DFT results

tetragonal ordered Ga$_{0.2}$Al$_{0.8}$N (No. 82), +2% [110] uniaxial strain by HSE06 => computed energy gap 4.48 eV
trigonal Co$_7$PtNi$_2$ (No. 156) by PBEsol+DMFT => computed energy gap 0.00 eV
RhPdAs (P-62m), -2% uniaxial strain along [0001] by r2SCAN => average strain perpendicular to the loading direction 0.703 %
orthorhombic MnCoPtNi (No. 47) by PBEsol => largest single-site spin moment (m$_{max}$) 2.877 Bohr magnetons
TiTa2NbS8 (P2/m) by r²SCAN+D3(BJ) => distance from niobium to the closest atom in its first coordination shell 2.476 Å, largest Nb–ligand distance in the first coordination shell 2.481 Å
rhombohedral ordered CdS$_{0.8}$Se$_{0.2}$ (No. 160), (0001) plane strained biaxially by -1% by r2SCAN => relative change in the (0001) interplanar spacing 0.919 %
1T-silicon ditelluride, -1.2% [1-100] uniaxial strain by r²SCAN+D3(BJ) => density of states N(E) averaged over approximately E$_F$ ± 0.2 eV 0.384 states/eV per atom, mean magnitude of the group velocity on the Fermi surface 5.238 10⁵ m/s, energy difference ΔE with respect to the unstrained lattice 0.607 meV per atom, uniaxial stress σ (positive in tension) -0.629 GPa
tetragonal NpRh$_2$Ge$_2$ (No. 139) by MGGAC => net magnetic moment μ 0.75 Bohr magnetons per atom